Calculated properties

amorphous InGaZnO4 with a low mass density of 4.75 g cm⁻³, H atom (neighbours Zn at 1.68 Å (which has 3 O), In at 1.90 Å (5 O); nearest O at 2.69 and 2.79 Å) at interstitial H (charge -1; as H on metal; nearest metals Zn at 1.7 Å, In at 1.9 Å, In at 3.4 Å, Zn at 3.5 Å and Ga at 3.5 Å) | HSE06 on r2SCAN geometries (remark: such values missed their lab check, which had only other elements; a learned potential made the glass; usually not the lowest form at this charge; includes a lasting rearrangement of the glass) | C_Q(²H) 0.057 MHz | electric-field-gradient (EFG) asymmetry η 0.48